HSE06 predicts that the (11-20) surface of Ru2Ir2CuAl3 in R-3m (8.4 Å film) has a computed band gap Eg of 0.00 eV.
GFN1-xTB (tight binding) gives Pt4 Se10 Sn1 in P-3m1, trigonal a density of states within about 0.4 eV of the Fermi energy of 0.270 states/eV per atom.
r2SCAN+rVV10 gives N6 Sc1 Y5 in C2/m, monoclinic a ΔHf of -2.06 eV/atom.
r²SCAN gives the (010) surface of LaO2 in Amm2 (7.4 Å film) a mean nearest-neighbour (NN) spacing of 1.992 Å, a distance between the top and bottom atomic planes of the slab of 5.796 Å and a minimum interatomic distance of 1.466 Å.
HSE06 predicts that the (100) surface of Ca1 Cu4 Mg2 in I4/mmm, tetragonal (slab thickness = 13.1 Å) has a density of states within about 0.2 eV of the Fermi energy of 0.341 states/eV per atom.
HSE03 predicts that Ag1 Pd1 Sn2 in P-3m1, trigonal has a computed band gap Eg of 0.00 eV.
r²SCAN predicts that Cu substituting for Zn in ZnMoO4 in P2/c (1 in 4) has a M_tot per cell of 1 Bohr magnetons and a largest atomic spin magnetic moment of 0.702 Bohr magnetons.
r²SCAN gives the (010) surface of AgCuGeSe3 in Cc (6.0 Å film) a workfunction of 5.40 eV.